{"compound": "Sn2Pb3Ca2Sb", "space_group": "P-4m2", "method": "DFT (r2SCAN)", "remark": "doubtful: it includes the strain energy of another functional's geometry", "Ca2Pb3Sn3–Ca2Pb3Sb3 mixing energy (P-4m2 endmembers as reference) [meV atom⁻¹]": 1.473}